First-principles data

1. ordered CuCNSe0.5S0.5 [Pm], 3 + 3 superlattice: DFT-HSE06 calculated density 3.142 g/cc, avg. NN distance rNN 1.495 Å, cell parameter a 5.993 Å, unit cell dimension b 12.02 Å, c lattice constant 6.916 Å, angle between the a and c axes of the conventional cell 112.5 °
2. Ga2Bi2SeS [Cm], 1 + 1 superlattice: HSE06+D3 calculated density 6.457 g/cc, avg. NN distance rNN 2.504 Å, cell parameter a 12.38 Å, unit cell dimension b 3.935 Å, c lattice constant 7.559 Å, angle between the a and c axes of the conventional cell 110.9 °
3. SrCaIr2O6 [C2/m], 2 + 2 superlattice: DFT-r2SCAN calculated density 8.554 g/cc, avg. NN distance rNN 2.089 Å, cell parameter a 9.954 Å, unit cell dimension b 3.204 Å, c lattice constant 14.80 Å, angle between the a and c axes of the conventional cell 90.16 °
4. YNi2SiGe [P4/nmm], 1 + 1 superlattice: DFT-r2SCAN calculated density 6.721 g/cc, avg. NN distance rNN 2.473 Å, cell parameter a 3.967 Å, c lattice constant 9.639 Å, mean interatomic distance between germanium and its 4 nearest neighbouring atoms 2.367 Å, mean interatomic distance between silicon and its 4 nearest neighbouring atoms 2.294 Å
5. BaCa2Zn2CdIn [R-3m], 2 + 2 superlattice: DFT-r2SCAN calculated density 4.556 g/cc, avg. NN distance rNN 3.019 Å, cell parameter a 4.791 Å, c lattice constant 63.30 Å, mean interatomic distance between indium and its 3 nearest neighbouring atoms 2.766 Å, mean interatomic distance between cadmium and its 3 nearest neighbouring atoms 2.766 Å
6. SnPbTe2 [P4/nmm], 2 + 2 superlattice: DFT-HSE06 calculated density 7.221 g/cc, avg. NN distance rNN 3.182 Å, cell parameter a 4.551 Å, c lattice constant 12.91 Å, mean interatomic distance between lead and its 6 nearest neighbouring atoms 3.236 Å, mean interatomic distance between tin and its 6 nearest neighbouring atoms 3.206 Å
7. Cs2TeSeS4 [P1]: DFT-PBEsol calculated density 3.784 g/cc, avg. NN distance rNN 2.496 Å, cell parameter a 6.284 Å, unit cell dimension b 6.348 Å, c lattice constant 7.344 Å, mean interatomic distance between cesium and its 9 nearest neighbouring atoms 3.653 Å
8. Pt5Cd [Cmmm]: DFT-r2SCAN calculated density 18.99 g/cc, avg. NN distance rNN 2.784 Å, cell parameter a 4.015 Å, unit cell dimension b 12.04 Å, c lattice constant 3.936 Å, mean interatomic distance between cadmium and its 12 nearest neighbouring atoms 2.829 Å
9. zinc-blende ScN [F-43m]: DFT-r2SCAN calculated density 3.361 g/cc, avg. NN distance rNN 2.115 Å, cell parameter a 4.884 Å, mean interatomic distance between scandium and its 4 nearest neighbouring atoms 2.115 Å [experiment: ScN (Fm-3m): density = 4.2 g/cm³]
10. Ba2SrMgSe2S2 [Pm], 3 + 3 superlattice: DFT-HSE06 calculated density 4.344 g/cc, avg. NN distance rNN 2.967 Å, cell parameter a 7.535 Å, unit cell dimension b 4.353 Å, c lattice constant 21.28 Å, angle between the a and c axes of the conventional cell 90.05 °
11. VAgAu [C2/m], 2 + 2 superlattice: DFT-r2SCAN calculated density 12.05 g/cc, avg. NN distance rNN 2.495 Å, cell parameter a 4.958 Å, unit cell dimension b 8.472 Å, c lattice constant 9.427 Å, angle between the a and c axes of the conventional cell 97.93 °
12. LaYRh2In4 [C2/m], 2 + 2 superlattice: DFT-r2SCAN calculated density 8.248 g/cc, avg. NN distance rNN 2.758 Å, cell parameter a 10.11 Å, unit cell dimension b 4.468 Å, c lattice constant 15.92 Å, angle between the a and c axes of the conventional cell 90.00 °
13. SrY2Se2S2 [P2/m], 3 + 3 superlattice: DFT-HSE06 calculated density 4.022 g/cc, avg. NN distance rNN 2.803 Å, cell parameter a 6.901 Å, unit cell dimension b 12.34 Å, c lattice constant 7.398 Å, angle between the a and c axes of the conventional cell 106.6 °
14. ordered Mg0.5Zn0.5S [P3m1], 3 + 3 superlattice: DFT-HSE06 calculated density 2.995 g/cc, avg. NN distance rNN 2.384 Å, cell parameter a 3.921 Å, c lattice constant 19.21 Å, mean interatomic distance between zinc and its 4 nearest neighbouring atoms 2.376 Å, mean interatomic distance between magnesium and its 4 nearest neighbouring atoms 2.427 Å
15. LaYMnRh2 [Pmmn], 2 + 2 superlattice: DFT-r2SCAN calculated density 7.599 g/cc, avg. NN distance rNN 2.737 Å, cell parameter a 5.955 Å, unit cell dimension b 8.495 Å, c lattice constant 8.441 Å, mean interatomic distance between yttrium and its 15 nearest neighbouring atoms 3.323 Å
16. MgLa2CN [Cmmm], 1 + 1 superlattice: DFT-r2SCAN calculated density 5.362 g/cc, avg. NN distance rNN 2.270 Å, cell parameter a 5.490 Å, unit cell dimension b 13.48 Å, c lattice constant 5.491 Å, mean interatomic distance between nitrogen and its 6 nearest neighbouring atoms 2.588 Å
17. ordered Mg0.5Zn0.5SnSb2 [P2221], 2 + 2 superlattice: DFT-HSE06 calculated density 5.097 g/cc, avg. NN distance rNN 2.748 Å, cell parameter a 6.444 Å, unit cell dimension b 12.84 Å, c lattice constant 6.414 Å, mean interatomic distance between zinc and its 4 nearest neighbouring atoms 2.689 Å
18. IrCo4 [I4/m]: DFT-PBEsol calculated density 12.89 g/cc, avg. NN distance rNN 2.462 Å, cell parameter a 5.590 Å, c lattice constant 3.527 Å, mean interatomic distance between cobalt and its 12 nearest neighbouring atoms 2.496 Å
19. ordered Os4Al0.5Ga0.5 [P4/m], 1 + 1 superlattice: DFT-r2SCAN calculated density 19.04 g/cc, avg. NN distance rNN 2.673 Å, cell parameter a 6.071 Å, c lattice constant 3.830 Å, mean interatomic distance between aluminum and its 12 nearest neighbouring atoms 2.712 Å, mean interatomic distance between gallium and its 12 nearest neighbouring atoms 2.729 Å
20. Ge4SeSTe2 [Pm], 1 + 1 superlattice: r2SCAN+rVV10 calculated density 5.178 g/cc, avg. NN distance rNN 2.573 Å, cell parameter a 6.646 Å, unit cell dimension b 3.916 Å, c lattice constant 8.340 Å, angle between the a and c axes of the conventional cell 104.0 °
21. ZrVTe4 [P-3m1], 2 + 2 superlattice: r2SCAN+D3(BJ) calculated density 6.462 g/cc, avg. NN distance rNN 2.807 Å, cell parameter a 3.862 Å, c lattice constant 25.96 Å, mean interatomic distance between zirconium and its 6 nearest neighbouring atoms 2.882 Å, mean interatomic distance between vanadium and its 6 nearest neighbouring atoms 2.735 Å
22. Hf2Ti2In [Pmmm], 1 + 1 superlattice: DFT-r2SCAN calculated density 9.365 g/cc, avg. NN distance rNN 2.964 Å, cell parameter a 3.207 Å, unit cell dimension b 4.057 Å, c lattice constant 15.47 Å, mean interatomic distance between titanium and its 12 nearest neighbouring atoms 3.045 Å
23. ordered Zn0.5Cd0.5TiO3 [R3], 2 + 2 superlattice: DFT-HSE06 calculated density 5.669 g/cc, avg. NN distance rNN 1.910 Å, cell parameter a 5.220 Å, c lattice constant 27.52 Å, mean interatomic distance between zinc and its 6 nearest neighbouring atoms 2.170 Å, mean interatomic distance between cadmium and its 6 nearest neighbouring atoms 2.319 Å
24. LiCu2Pd2In [P-4m2], 2 + 2 superlattice: DFT-r2SCAN calculated density 8.202 g/cc, avg. NN distance rNN 2.611 Å, cell parameter a 5.165 Å, c lattice constant 7.007 Å, mean interatomic distance between copper and its 6 nearest neighbouring atoms 2.497 Å, mean interatomic distance between palladium and its 6 nearest neighbouring atoms 2.602 Å